With HSE06 hybrid DFT, we obtain for AuAg₂ (P3̄m1, no. 164) a density of states N(E) averaged over approximately EF ± 0.4 eV of 0.226 states/eV per atom.
With r2SCAN meta-GGA, we obtain for CaCu2Sn2 (C2/m) a density of states N(E) averaged over approximately EF ± 0.4 eV of 0.342 states/eV per atom.
Calculations on PdPtSi (P4/nmm, no. 129) with SCAN yield a density of states N(E) averaged over approximately EF ± 0.4 eV of 0.231 states/eV per atom.
Calculations on MgCdScN (P2/m) (3 + 3 superlattice) with r2SCAN meta-GGA yield a density of states N(E) averaged over approximately EF ± 0.4 eV of 0.607 states/eV per atom.